Relaxed structures from a DFT study of S on Sb's site at the Sb core of the 90° Shockley partial in GaSb (F-43m)

They can include metastable forms and reference structures, such as a clean host or a free molecule. Learned potentials proposed many of the starting structures, and made any amorphous part.

The defect in the dipole's cell (Ga288SSb287, net moment 1 μB), relaxed in r2SCAN:
576
Lattice="21.2393 -21.3152 0.0118 23.7565 21.3152 -0.032 0 0 17.3492" pbc="T T T"
Sb 22.12 -18.208 0.011
Ga 24.595 -17.309 0.012
Sb 24.488 -14.652 0.009
Sb 16.974 -14.641 0.007
Ga 19.484 -13.75 0.012
Ga 26.954 -13.719 0.005
Sb 11.882 -11.101 0.017
Sb 19.447 -11.087 0.01
Sb 26.919 -11.077 0.004
Ga 21.958 -10.204 0.008
Sb 29.428 -7.565 0.005
Sb 21.99 -7.543 0.011
Ga 24.497 -6.651 0.011
Ga 31.918 -6.705 0.033
Ga 9.304 -6.622 0.017
Ga 16.985 -6.644 0.004
Sb 9.212 -3.957 0.02
Sb 17.109 -3.982 0.001
Sb 24.654 -3.993 -0.006
Ga 4.145 -3.104 0.016
Ga 19.661 -3.106 0.011
Sb 20.013 -0.459 0.013
Ga 1.232 0.449 0.032
Ga 22.529 0.456 0.006
Sb 22.851 3.104 0.007
Sb 38.348 3.054 -0.007
Sb 15.511 3.239 0.003
Ga 33.08 3.897 0.041
Ga 25.377 4.007 0.01
Ga 40.844 4.014 -0.017
Ga 17.991 4.056 0.007
Sb 33.099 6.593 0.007
Sb 18.063 6.687 0.007
Sb 25.499 6.664 0.004
Ga 28.023 7.539 0.008
Ga 35.628 7.518 -0.012
Ga 20.547 7.565 0.001
Sb 20.573 10.211 0.001
Sb 28.063 10.204 0
Ga 15.611 11.03 0.012
Ga 23.06 11.108 -0.006
Ga 30.581 11.092 0.01
Sb 15.595 13.66 0.049
Sb 23.022 13.763 -0.013
Sb 30.555 13.763 -0.006
Ga 25.515 14.654 -0.013
Sb 25.405 17.312 -0.023
Sb 3.773 -0.448 0.098
Ga 8.599 0.43 0.079
Ga 34.474 -3.273 0.16
Ga 14.94 0.68 0.348
Sb 34.995 -0.695 0.604
Ga 12.653 0.666 1.344
Sb 37.604 -0.661 1.922
Sb 13.231 -3.86 2.006
Sb 11.873 3.159 2.025
Ga 13.175 -6.549 2.096
Ga 38.013 -3.269 2.15
Ga 15.862 -3.042 2.149
Ga 26.308 0.453 2.137
Ga 42.514 0.469 2.132
Ga 7.028 4.054 2.123
Ga 14.28 4.16 2.131
Ga 9.413 7.59 2.1
Sb 21.635 17.288 2.133
Ga 24.107 18.192 2.138
Sb 18.385 -18.195 2.173
Ga 20.875 -17.295 2.18
Sb 20.752 -14.641 2.177
Sb 28.187 -14.622 2.156
Ga 15.66 -13.793 2.177
Ga 23.245 -13.755 2.175
Sb 15.655 -11.105 2.17
Sb 23.203 -11.099 2.174
Sb 30.623 -11.097 2.15
Ga 33.119 -10.278 2.164
Ga 10.624 -10.167 2.191
Ga 18.18 -10.205 2.181
Ga 25.691 -10.2 2.177
Sb 33.11 -7.653 2.181
Sb 10.636 -7.468 2.179
Sb 18.218 -7.531 2.189
Sb 25.721 -7.548 2.176
Ga 35.598 -6.846 2.25
Ga 20.748 -6.655 2.183
Ga 28.214 -6.665 2.172
Sb 5.451 -3.971 2.195
Sb 20.891 -3.992 2.184
Sb 28.328 -4.01 2.176
Ga 23.427 -3.092 2.168
Ga 30.819 -3.134 2.182
Ga 7.96 -3.022 2.232
Sb 31.139 -0.484 2.169
Sb 16.407 -0.424 2.248
Sb 23.748 -0.443 2.169
Ga 18.899 0.447 2.209
Sb 4.593 3.099 2.17
Sb 19.144 3.102 2.178
Sb 26.643 3.1 2.161
Ga 29.219 3.943 2.173
Ga 36.939 3.862 2.155
Ga 21.641 4 2.178
Sb 29.301 6.623 2.163
Sb 36.889 6.57 2.15
Sb 21.76 6.656 2.171
Sb 14.342 6.773 2.163
Ga 31.845 7.492 2.197
Ga 16.842 7.56 2.175
Ga 24.26 7.558 2.172
Sb 16.851 10.191 2.185
Sb 24.302 10.218 2.167
Sb 31.87 10.19 2.173
Ga 19.325 11.09 2.166
Ga 26.809 11.109 2.167
Sb 19.288 13.736 2.161
Sb 26.786 13.773 2.16
Ga 21.761 14.637 2.155
Ga 29.294 14.679 2.166
Sb 23.775 20.852 2.154
Sb 35.59 -4.231 2.319
Ga 5.083 0.455 2.251
Sb 34.298 3.021 2.261
Sb 7.674 -0.358 2.417
Ga 33.621 0.447 2.525
Sb 12.665 -0.378 3.874
Ga 12.079 -2.975 4.228
Sb 41.239 -0.465 4.241
Ga 38.669 0.449 4.189
Ga 10.669 4.109 4.224
Sb 22.127 -18.205 4.348
Sb 16.971 -14.654 4.34
Sb 24.481 -14.655 4.344
Ga 19.482 -13.761 4.344
Ga 26.958 -13.764 4.339
Sb 19.449 -11.1 4.343
Sb 26.909 -11.117 4.34
Ga 14.396 -10.159 4.329
Ga 21.958 -10.214 4.343
Ga 29.388 -10.242 4.324
Sb 21.996 -7.554 4.344
Sb 29.388 -7.608 4.339
Sb 14.414 -7.465 4.304
Ga 31.878 -6.8 4.342
Ga 24.498 -6.652 4.343
Sb 24.63 -3.997 4.342
Ga 4.104 -3.12 4.349
Ga 27.132 -3.094 4.346
Sb 27.444 -0.45 4.34
Ga 1.246 0.457 4.327
Sb 15.426 3.114 4.28
Sb 22.869 3.101 4.339
Sb 38.316 3.092 4.312
Sb 8.203 3.228 4.325
Ga 17.916 3.984 4.338
Ga 25.399 3.997 4.335
Ga 40.839 4.001 4.304
Sb 18.03 6.637 4.342
Sb 10.653 6.738 4.253
Sb 25.516 6.663 4.332
Ga 20.519 7.534 4.336
Ga 28.045 7.542 4.332
Ga 35.63 7.503 4.331
Ga 13.124 7.604 4.337
Sb 13.116 10.226 4.342
Sb 20.554 10.187 4.332
Sb 28.09 10.22 4.328
Ga 23.041 11.092 4.334
Ga 30.613 11.134 4.333
Sb 23.007 13.748 4.326
Sb 30.621 13.825 4.325
Ga 18.053 14.597 4.34
Ga 25.498 14.639 4.324
Sb 25.371 17.295 4.315
Ga 20.407 18.198 4.306
Ga 24.602 -17.305 4.351
Sb 11.884 -11.11 4.352
Ga 16.962 -6.606 4.355
Ga 9.388 -6.503 4.357
Sb 31.908 -4.184 4.353
Sb 39.215 -4.073 4.352
Sb 17.061 -3.933 4.366
Sb 9.412 -3.791 4.359
Ga 19.643 -3.086 4.354
Sb 3.754 -0.46 4.351
Sb 19.987 -0.439 4.428
Ga 15.147 0.439 4.395
Ga 29.967 0.398 4.376
Ga 22.535 0.45 4.367
Sb 30.443 3.041 4.372
Ga 33.056 3.884 4.448
Sb 33.096 6.582 4.397
Ga 15.618 11.03 4.364
Sb 15.604 13.654 4.397
Ga 34.355 -3.3 4.464
Ga 8.789 0.661 4.692
Sb 33.965 -0.725 4.875
Ga 11.07 0.652 5.697
Sb 31.323 -0.574 6.424
Sb 37.708 -0.5 6.433
Ga 42.494 0.453 6.421
Sb 11.816 3.144 6.373
Ga 9.425 7.577 6.442
Sb 18.36 -18.206 6.51
Ga 20.857 -17.309 6.515
Sb 20.741 -14.651 6.517
Sb 28.187 -14.612 6.522
Ga 23.237 -13.766 6.516
Ga 15.703 -13.747 6.508
Sb 15.675 -11.075 6.494
Sb 23.193 -11.108 6.515
Sb 30.63 -11.101 6.488
Ga 10.623 -10.173 6.52
Ga 18.197 -10.197 6.51
Ga 25.682 -10.211 6.504
Ga 33.113 -10.242 6.52
Sb 25.707 -7.56 6.513
Sb 33.11 -7.617 6.523
Sb 10.635 -7.476 6.521
Sb 18.233 -7.534 6.506
Ga 20.759 -6.657 6.51
Ga 28.198 -6.682 6.506
Ga 13.17 -6.555 6.493
Sb 5.425 -4.007 6.505
Sb 20.898 -4 6.513
Sb 28.296 -4.038 6.518
Sb 13.22 -3.862 6.482
Ga 37.965 -3.164 6.503
Ga 7.921 -3.051 6.506
Ga 23.431 -3.1 6.52
Ga 30.763 -3.141 6.501
Sb 23.748 -0.452 6.522
Ga 26.255 0.467 6.506
Sb 4.594 3.113 6.51
Sb 19.121 3.09 6.509
Sb 26.622 3.11 6.515
Ga 14.297 4.018 6.47
Ga 21.632 3.985 6.502
Ga 29.182 3.978 6.52
Ga 37.027 3.977 6.519
Ga 7.04 4.067 6.521
Sb 21.754 6.646 6.502
Sb 29.284 6.648 6.514
Sb 36.95 6.648 6.498
Sb 14.32 6.671 6.494
Ga 16.813 7.523 6.512
Ga 24.259 7.542 6.499
Ga 31.819 7.531 6.535
Sb 16.839 10.164 6.531
Sb 24.299 10.203 6.497
Sb 31.861 10.215 6.512
Ga 19.321 11.061 6.504
Ga 26.806 11.089 6.494
Sb 19.294 13.707 6.497
Sb 26.775 13.753 6.489
Ga 21.759 14.643 6.493
Ga 29.28 14.648 6.488
Sb 21.64 17.3 6.49
Ga 24.115 18.204 6.489
Sb 23.802 20.867 6.465
Ga 35.599 -6.799 6.569
Sb 35.571 -4.174 6.613
Ga 15.815 -3.003 6.555
Sb 7.335 -0.435 6.614
Ga 18.67 0.45 6.586
Ga 4.856 0.451 6.556
Sb 34.511 3.037 6.613
Sb 16.067 -0.342 6.74
Ga 35.257 0.463 6.835
Sb 11.07 -0.411 8.204
Sb 14.444 -7.519 8.64
Ga 11.712 -3.005 8.552
Sb 41.393 -0.469 8.632
Ga 30.014 0.387 8.556
Ga 38.915 0.433 8.564
Ga 10.685 4.092 8.561
Sb 10.645 6.721 8.61
Sb 22.121 -18.207 8.685
Ga 24.596 -17.309 8.686
Sb 24.488 -14.652 8.684
Sb 16.975 -14.639 8.683
Ga 19.485 -13.75 8.688
Ga 26.954 -13.718 8.678
Sb 11.879 -11.105 8.693
Sb 19.446 -11.088 8.686
Sb 26.918 -11.076 8.676
Ga 14.403 -10.198 8.667
Ga 21.956 -10.206 8.684
Ga 29.407 -10.207 8.653
Sb 29.426 -7.563 8.67
Sb 21.985 -7.547 8.688
Ga 24.491 -6.654 8.682
Ga 31.914 -6.701 8.68
Ga 9.304 -6.623 8.69
Ga 16.983 -6.646 8.676
Sb 31.965 -4.061 8.716
Sb 39.173 -4.096 8.669
Sb 9.212 -3.958 8.692
Sb 17.106 -3.984 8.672
Sb 24.637 -3.999 8.703
Ga 4.146 -3.104 8.69
Ga 19.658 -3.109 8.679
Ga 27.153 -3.091 8.692
Sb 20.004 -0.461 8.68
Sb 27.452 -0.452 8.667
Ga 1.235 0.449 8.707
Ga 22.515 0.456 8.666
Sb 30.451 3.039 8.677
Sb 8.268 3.111 8.66
Sb 22.849 3.102 8.677
Sb 38.35 3.058 8.671
Sb 15.512 3.238 8.677
Ga 33.052 3.875 8.727
Ga 25.375 4.005 8.677
Ga 40.845 4.017 8.66
Ga 17.992 4.052 8.679
Sb 33.093 6.578 8.689
Sb 18.065 6.685 8.68
Sb 25.498 6.662 8.676
Ga 28.022 7.541 8.678
Ga 35.621 7.512 8.662
Ga 13.121 7.584 8.661
Ga 20.549 7.562 8.673
Sb 13.109 10.221 8.677
Sb 20.574 10.208 8.673
Sb 28.063 10.206 8.672
Ga 15.607 11.044 8.698
Ga 23.061 11.106 8.665
Ga 30.581 11.092 8.682
Sb 15.587 13.678 8.727
Sb 23.023 13.761 8.66
Sb 30.556 13.763 8.667
Ga 18.054 14.581 8.659
Ga 25.515 14.653 8.66
Sb 25.407 17.311 8.652
Ga 20.379 18.179 8.665
Ga 34.455 -3.259 8.815
Sb 3.775 -0.448 8.774
Ga 8.598 0.43 8.754
Ga 14.944 0.677 9.018
Sb 34.946 -0.68 9.276
Ga 12.655 0.663 10.017
Sb 37.578 -0.638 10.577
Sb 13.228 -3.861 10.679
Sb 11.875 3.156 10.7
Sb 18.391 -18.192 10.848
Sb 28.19 -14.616 10.83
Ga 23.248 -13.755 10.85
Sb 15.65 -11.11 10.845
Sb 23.204 -11.1 10.849
Sb 30.624 -11.089 10.82
Ga 25.693 -10.203 10.85
Sb 25.71 -7.553 10.85
Ga 28.201 -6.681 10.834
Ga 13.174 -6.551 10.769
Ga 15.858 -3.045 10.82
Sb 31.074 -0.514 10.822
Ga 26.203 0.468 10.814
Ga 42.529 0.474 10.81
Sb 4.596 3.103 10.844
Sb 26.62 3.106 10.843
Ga 36.935 3.853 10.831
Ga 21.64 3.999 10.85
Ga 29.193 3.969 10.842
Ga 7.031 4.058 10.797
Ga 14.283 4.152 10.81
Sb 29.289 6.641 10.845
Sb 36.881 6.563 10.825
Sb 21.761 6.654 10.843
Sb 14.348 6.764 10.844
Ga 9.417 7.595 10.775
Ga 16.846 7.557 10.85
Ga 24.26 7.559 10.843
Sb 24.304 10.218 10.839
Sb 31.868 10.192 10.848
Ga 19.332 11.084 10.842
Ga 26.81 11.112 10.838
Sb 19.293 13.73 10.836
Sb 26.788 13.775 10.833
Ga 21.767 14.633 10.832
Ga 29.296 14.68 10.839
Sb 21.65 17.285 10.818
Ga 24.12 18.193 10.819
Sb 23.786 20.854 10.833
Ga 20.881 -17.292 10.855
Sb 20.755 -14.64 10.852
Ga 15.655 -13.799 10.851
Ga 10.622 -10.167 10.865
Ga 18.174 -10.21 10.856
Ga 33.106 -10.242 10.864
Sb 33.1 -7.592 10.86
Sb 10.635 -7.469 10.854
Sb 18.209 -7.536 10.864
Ga 35.597 -6.822 10.932
Ga 20.737 -6.66 10.856
Sb 5.456 -3.97 10.867
Sb 20.862 -3.998 10.865
Sb 28.33 -4.033 10.887
Ga 30.837 -3.184 10.936
Ga 37.953 -3.245 10.859
Ga 23.386 -3.094 10.85
Ga 7.964 -3.022 10.905
Sb 16.407 -0.428 10.921
Sb 23.674 -0.442 10.859
Ga 18.898 0.444 10.883
Ga 5.086 0.458 10.925
Sb 34.283 2.995 10.949
Sb 19.145 3.099 10.85
Ga 31.838 7.494 10.869
Sb 16.857 10.188 10.858
Sb 35.493 -4.197 11.025
Sb 7.676 -0.357 11.091
Ga 33.531 0.43 11.209
Sb 12.667 -0.379 12.548
Ga 38.669 0.452 12.843
Ga 12.08 -2.975 12.902
Sb 41.24 -0.463 12.909
Ga 29.855 0.445 12.931
Ga 10.671 4.108 12.898
Sb 10.654 6.738 12.927
Sb 22.135 -18.197 13.023
Ga 24.612 -17.294 13.025
Sb 16.971 -14.653 13.014
Sb 24.494 -14.641 13.019
Ga 19.483 -13.761 13.018
Ga 26.973 -13.743 13.013
Sb 11.88 -11.113 13.027
Sb 19.447 -11.1 13.018
Sb 26.932 -11.088 13.013
Ga 14.392 -10.162 13.004
Ga 21.956 -10.216 13.017
Ga 29.423 -10.212 12.998
Sb 21.987 -7.557 13.018
Sb 29.405 -7.556 13.01
Sb 14.409 -7.468 12.979
Ga 24.488 -6.657 13.016
Ga 31.887 -6.688 13.023
Ga 16.956 -6.609 13.031
Ga 9.388 -6.501 13.031
S 31.886 -4.194 13.023
Sb 39.207 -4.073 13.018
Sb 24.601 -4.002 13.015
Sb 17.045 -3.936 13.043
Sb 9.413 -3.79 13.034
Ga 4.115 -3.118 13.024
Ga 19.62 -3.087 13.033
Ga 27.097 -3.098 13.013
Sb 3.76 -0.458 13.027
Sb 27.364 -0.448 12.997
Ga 1.255 0.463 13.004
Sb 15.431 3.104 12.955
Sb 22.858 3.105 13.019
Sb 30.424 3.059 13.036
Sb 38.323 3.093 12.982
Sb 8.204 3.229 13
Ga 17.92 3.979 13.013
Ga 25.383 4.011 13.01
Ga 40.846 4.004 12.976
Sb 18.036 6.631 13.015
Sb 25.51 6.673 13.01
Ga 20.523 7.529 13.011
Ga 35.626 7.5 13.006
Ga 13.124 7.604 13.011
Ga 28.035 7.562 13.007
Sb 13.119 10.231 13.015
Sb 20.561 10.181 13.006
Sb 28.087 10.234 13.004
Ga 15.624 11.028 13.034
Ga 23.047 11.089 13.008
Ga 30.611 11.14 13.007
Sb 23.013 13.745 13.001
Sb 30.621 13.83 13
Ga 18.058 14.595 13.011
Ga 25.503 14.639 12.999
Sb 25.385 17.295 12.99
Ga 20.405 18.202 12.977
Sb 19.964 -0.44 13.115
Ga 15.15 0.431 13.071
Ga 22.502 0.458 13.062
Ga 33.05 3.886 13.122
Sb 33.088 6.584 13.07
Sb 15.608 13.654 13.065
Ga 34.155 -3.341 13.176
Ga 8.79 0.662 13.366
Sb 33.767 -0.726 13.666
Ga 11.071 0.651 14.371
Sb 31.169 -0.685 14.921
Sb 11.816 3.142 15.047
Sb 28.297 -4.087 15.141
Ga 30.803 -3.301 15.064
Ga 37.919 -3.163 15.135
Sb 37.685 -0.499 15.076
Ga 42.493 0.455 15.091
Ga 14.3 4.01 15.14
Ga 9.428 7.578 15.115
Sb 23.802 20.87 15.136
Sb 18.363 -18.205 15.182
Ga 20.861 -17.308 15.189
Sb 20.742 -14.651 15.191
Sb 28.189 -14.607 15.197
Ga 15.701 -13.751 15.182
Ga 23.238 -13.768 15.19
Sb 15.673 -11.078 15.168
Sb 23.192 -11.111 15.188
Sb 30.63 -11.096 15.166
Ga 10.623 -10.171 15.195
Ga 18.195 -10.199 15.184
Ga 25.682 -10.22 15.18
Ga 33.102 -10.216 15.171
Sb 25.691 -7.572 15.186
Sb 33.106 -7.569 15.196
Sb 10.634 -7.474 15.197
Sb 18.23 -7.535 15.181
Ga 35.613 -6.815 15.243
Ga 20.755 -6.657 15.187
Ga 28.183 -6.723 15.19
Ga 13.169 -6.555 15.169
Sb 5.429 -4.006 15.183
Sb 20.883 -4 15.186
Sb 13.216 -3.863 15.16
Ga 7.923 -3.051 15.182
Ga 23.409 -3.097 15.19
Ga 15.81 -3.005 15.236
Sb 23.744 -0.449 15.204
Ga 4.859 0.453 15.232
Ga 26.251 0.48 15.189
Sb 4.596 3.116 15.185
Sb 19.119 3.09 15.189
Sb 26.611 3.122 15.187
Ga 21.629 3.988 15.183
Ga 29.165 3.998 15.179
Ga 37.032 3.97 15.187
Ga 7.042 4.071 15.196
Sb 21.754 6.648 15.182
Sb 36.946 6.643 15.171
Sb 14.325 6.662 15.16
Sb 29.279 6.663 15.183
Ga 16.817 7.517 15.182
Ga 24.257 7.546 15.179
Ga 31.817 7.54 15.207
Sb 16.847 10.157 15.197
Sb 24.3 10.205 15.176
Sb 31.859 10.221 15.185
Ga 19.327 11.056 15.174
Ga 26.806 11.094 15.174
Sb 19.3 13.703 15.166
Sb 26.776 13.756 15.167
Ga 21.764 14.642 15.165
Ga 29.282 14.65 15.164
Sb 21.651 17.3 15.151
Ga 24.125 18.206 15.156
Sb 35.511 -4.191 15.271
Sb 7.336 -0.434 15.288
Ga 18.662 0.451 15.274
Sb 34.513 3.025 15.274
Sb 16.061 -0.344 15.423
Ga 35.241 0.44 15.541
Sb 11.07 -0.411 16.88
Ga 11.711 -3.004 17.23
Ga 38.89 0.422 17.233
Ga 10.684 4.091 17.234
Ga 14.406 -10.195 17.342
Ga 29.409 -10.209 17.336
Sb 14.446 -7.516 17.315
Sb 31.979 -4.062 17.33
Sb 39.175 -4.098 17.29
Ga 27.181 -3.098 17.338
Sb 27.551 -0.456 17.286
Sb 41.379 -0.467 17.294
Ga 30.134 0.421 17.269
Sb 8.267 3.11 17.334
Sb 30.478 3.069 17.307
Sb 10.645 6.72 17.284
Ga 13.121 7.581 17.315
Sb 13.11 10.216 17.319
Ga 18.056 14.578 17.323
Ga 20.379 18.182 17.309
